Compound	Symmetry	Case	Functional	Remark	Substitutional energy [eV]
TaMoS2Se2	P3m1	I substituting for S (next to 3 Ta), 1 in 8	DFT (LDA)	doubtful: it includes the strain energy of another functional's geometry	0.40
monoclinic ordered Ge<sub>0.2</sub>Si<sub>0.8</sub>	C2/m	Ga dopant on a Ge site (GaGe), 1-in-6 replacement	DFT (PBE)	-	0.53
cubic Ge<sub>7</sub>C	P-43m	Si dopant on a C site (SiC), 1-in-4 replacement	DFT (PBEsol)	-	-2.62
LuBiAl2O6	R3	Sc substituting for Bi, 1 in 4	PET-OMat-S+D3(BJ) (machine-learned potential)	-	-5.43
orthorhombic ordered Si<sub>0.5</sub>Ge<sub>0.25</sub>Sn<sub>0.25</sub>	Pmm2	vanadium dopant on a Si site (next to 2 Si and 2 Sn), -2.4% biaxial strain in the (001) plane ({001} in the parent tetragonal cell), 1/16 doping	DFT (LDA)	doubtful	2.78
cubic ordered Hf<sub>0.75</sub>Zr<sub>0.25</sub>N	Pm-3m	O dopant on a N site (ON) (next to 4 Hf and 2 Zr), 1-in-16 replacement	SevenNet-0 (machine-learned potential)	-	-0.99
rhombohedral ordered CdS<sub>0.25</sub>Se<sub>0.25</sub>Te<sub>0.5</sub>	R3m	Al dopant on a Cd site (AlCd) (next to 3 Se and 1 Te), 1-in-16 replacement	DFT (PBEsol)	-	0.36
hexagonal ordered Hf<sub>0.25</sub>Zr<sub>0.75</sub>N	P-6m2	O dopant on a N site (ON) (next to 3 Hf and 3 Zr), 1-in-16 replacement	DFT (r2SCAN)	doubtful	-1.72